Calculated properties

PBE run on Ba3B2N4 [P212121], +2.4% biaxial strain in the (001) plane (remark: doubtful) finished: direction-averaged hole mass mh (harmonic mean) = 4.631 m_0
r²SCAN run on Cd3HgZn2S6 [Cm], +2.4% uniaxial strain along [100], other dimensions held finished: direction-averaged hole mass mh (harmonic mean) = 0.392 m_0, strain energy Es = 3.638 meV/atom, σ (uniaxial, tension positive) = 2.309 GPa
PBE run on tetragonal ZrSrO3 [No. 140], uniaxial strain ε = -2% along [110] (remark: doubtful) finished: direction-averaged hole mass mh (harmonic mean) = 0.785 m_0
r²SCAN run on Al6PAs5 [Pm], -3% biaxial strain in the (001) plane finished: direction-averaged hole mass mh (harmonic mean) = 0.294 m_0, strain energy Es = 23.82 meV/atom, mean in-plane normal stress in the tension-positive convention = -5.891 GPa
PW91 run on Zr3Cl4F2, sheet finished: direction-averaged hole mass mh (harmonic mean) = 0.518 m_0
optB88-vdW run on antifluorite Na2O, under +4.5% shear between [001] and [110] (remark: doubtful) finished: direction-averaged hole mass mh (harmonic mean) = 1.289 m_0
r²SCAN run on NbTaNa2O6 [No. 146] (remark: doubtful) finished: direction-averaged hole mass mh (harmonic mean) = 4.366 m_0
r²SCAN run on Mo4SrBa3O16 [No. 1] finished: direction-averaged hole mass mh (harmonic mean) = 3.323 m_0
rev-vdW-DF2 run on WMo3Se2Te6 [Cm], -1.5% uniaxial strain along [010] finished: direction-averaged hole mass mh (harmonic mean) = 2.484 m_0, strain energy Es = 2.388 meV/atom, σ (uniaxial, tension positive) = -2.075 GPa
PBEsol run on Ag2KI3 [No. 63] finished: direction-averaged hole mass mh (harmonic mean) = 0.637 m_0, G_VRH = 5.97 GPa, Young's modulus (Voigt–Reuss–Hill average) = 15.64 GPa, Poisson's ratio (Hill) = 0.310, polycrystalline P-wave velocity = 2.109 km s⁻¹
PBE run on Cu7InO4 [No. 12] finished: direction-averaged hole mass mh (harmonic mean) = 1.453 m_0
PBEsol run on rock-salt CsBr [No. 225] (remark: doubtful) finished: direction-averaged hole mass mh (harmonic mean) = 1.405 m_0
PBE+D3(BJ) run on W4Se5Te3 [P3m1], -1.5% uniaxial strain along [1-100], other dimensions held finished: direction-averaged hole mass mh (harmonic mean) = 1.057 m_0, strain energy Es = 3.046 meV/atom, σ (uniaxial, tension positive) = -2.910 GPa
PW91 run on GeHf3O8 [No. 47] finished: direction-averaged hole mass mh (harmonic mean) = 2.059 m_0
r2SCAN+rVV10 run on Sc4BN5 [No. 12] finished: direction-averaged hole mass mh (harmonic mean) = 0.373 m_0
PBEsol run on MoHfNa2O6 [No. 146] (remark: doubtful) finished: direction-averaged hole mass mh (harmonic mean) = 4.243 m_0